{"compound": "Ba4W3S7", "space_group": "Fm-3m", "system": "neutral S vacancy, S-rich", "method": "r2SCAN", "defect formation enthalpy ΔHf [eV]": 4.0}
{"compound": "Cd8Hg22GdLiS32", "space_group": "P-42m, tetragonal", "method": "r2SCAN", "V/N [Å3/atom]": 26}
{"compound": "Al2La3Ba2O9", "space_group": "I4/mmm, tetragonal", "method": "r2SCAN", "E_form [eV atom⁻¹]": -3.3}
{"compound": "Bi2TeO6", "space_group": "P2_12_12_1, orthorhombic", "method": "HSE06", "computed E_gap [eV]": 3.8}
{"compound": "TiLaSbO6", "space_group": "P312, trigonal", "method": "r2SCAN", "V/N [Å3/atom]": 14}
{"compound": "InKTe2", "space_group": "I4/mcm, tetragonal", "method": "r2SCAN+rVV10", "G-modulus [GPa]": 14, "modulus of elasticity [GPa]": 34}
{"compound": "TiSiAs", "space_group": "P4/nmm, tetragonal", "method": "r2SCAN, at 300 K with vibrations", "V(300 K) from r2SCAN with phonon contributions [Å3/atom]": 15.89}
{"compound": "Co8Mn3Si5", "space_group": "Pm-3m, cubic", "method": "r2SCAN", "site magnetic moment (max.) [μ_B]": 3.19, "μ_0M_s [T]": 1.15, "magnitude of the spin polarization at the Fermi level [%]": 100, "min(E_non-FM) − EFM [meV per magnetic atom]": 90}
{"compound": "Ni7CuLa16O32", "space_group": "P-1, triclinic", "method": "r2SCAN+U", "E_form [eV atom⁻¹]": -3.0}
{"compound": "Hf2KN3", "space_group": "P6_3/mmc, hexagonal", "method": "r2SCAN", "incompressibility [GPa]": 143}
{"compound": "Ir2Th", "space_group": "Fd-3m, cubic", "method": "r2SCAN, from the Fermi surface", "average Drude plasma frequency [eV]": 4.13}
{"compound": "Cs5AsS4F2", "space_group": "Cm", "method": "HSEsol", "magnetic moment [μB/atom]": 0.0}
{"compound": "VK3Se4", "space_group": "P2_12_12_1, orthorhombic", "method": "r2SCAN+rVV10", "incompressibility [GPa]": 16}
{"compound": "CsHf11Bi3", "space_group": "P-3m1", "method": "r2SCAN+rVV10", "V/N [Å3/atom]": 26}
{"compound": "CuCd2GaTe4", "space_group": "I-42m", "system": "(101) surface", "method": "r2SCAN+rVV10", "surface energy per unit area [J m-2]": 0.5}
{"compound": "Zr2Si3", "space_group": "Pmma, orthorhombic", "system": "(102) surface plane", "method": "r2SCAN", "surface energy per unit area [J m-2]": 1.6}
{"compound": "Ga2ZnPt2K", "space_group": "P4/nmm, tetragonal", "method": "r2SCAN+rVV10", "incompressibility [GPa]": 55}
{"compound": "Pt7RhTa4", "space_group": "C2, monoclinic", "method": "r2SCAN", "magnetic moment [μB/atom]": 0.0}
{"compound": "Ge3Sb4O12", "space_group": "I-43d, cubic", "method": "r2SCAN", "theoretical density [g/cm³]": 5.07, "E_hull (compound itself excluded from the hull) [meV/atom]": 8, "cohesive energy of the solid [eV atom⁻¹]": 4.54}
{"compound": "Ga7Co3", "space_group": "Im-3m, cubic", "method": "r2SCAN", "V/N [Å3/atom]": 15}
{"compound": "CsCl-type NaF", "method": "r2SCAN+rVV10", "theoretical density [g/cm³]": 3.25, "cohesive energy of the solid [eV atom⁻¹]": 3.86, "experimental value": "NaF (Fm-3m): density 2.806 g/cm³, cohesive energy 760 kJ/mol (atomization energy of the solid, per formula unit)"}
{"compound": "In5Cd2Pt4Cs", "space_group": "P4/nmm, tetragonal", "method": "r2SCAN+rVV10", "remark": "with spin-orbit coupling", "E_hull (compound itself excluded from the hull) [meV/atom]": 44}
{"compound": "ordered AgSe0.5S0.5", "space_group": "I-42d, tetragonal", "system": "(100) surface plane", "method": "r2SCAN", "WF [eV]": 5.6}
{"compound": "ZnNiLa", "space_group": "Pnma, orthorhombic", "system": "(210) surface plane, ISPIN = 1", "method": "r2SCAN", "WF [eV]": 3.1}